Computed values

Compound  System  Functional  Remark  Principal ¹⁷⁷Hf hyperfine value (smallest in size) [MHz]  Principal ¹⁷⁷Hf hyperfine value (middle in size) [MHz]  Principal ¹⁷⁷Hf hyperfine value (largest in size) [MHz]
monoclinic HfO2  Te substitutional on O, charge +1, spin 1/2, on the O site with 3 Hf at a mean 2.08 Å, about C1 symmetry, nucleus: Hf with 6 O at 2.02 to 2.29 Å and 1 Te at 2.68 Å, 2.68 Å from the atom with the most spin  HSE06  this charge is never the stable one; the isotropic part lacks core polarization  82.5  84.3  119